Compound; Case; Functional; Result
low-cristobalite SiO2(101) with 4.9 single silanol groups per square nanometre; "reaction O-SiPh(OMe)2* + H2O + H2O → O-SiPh(OH)(OMe)* + MeOH + H2O (co-reactant's ligand exchange; following O-H* + SiPh(OMe)3 → O-SiPh(OMe)2* + MeOH; the grafted Si is bonded to one O of the surface), in-plane supercell area 1.63 nm²"; r2SCAN+rVV10; new Si-O bond length in the product 1.63 Å
Si(100)-(2×1), with one OH and one H on each dimer, and every OH on the same side of the row; reaction O-H* + SiCl4 → O-SiCl3* + HCl (first ligand exchange), 1.18 nm² cell; r2SCAN+rVV10; newly formed Si–O bond distance in the final state 1.59 Å